First-principles data

1. monoclinic P$_{2}$Rb$_{3}$S$_{8}$Sm(10$\bar{2}$) (P2$_{1}$), terminated by S over 2 S: r2SCAN+rVV10 outer atoms move out from slab middle (S) 0.15 Å
2. SrPtIn (Pnma), neutral Sr vacancy, Sr-rich: DFT (r2SCAN) formation energy 2.74 eV